Computed values

crystal, space group, system, method, calculated VBM–CBM gap [eV]
ordered Ta0.5Nb0.5N, P3m1, uniaxially strained by +2% along [11-20], AM05, 0.00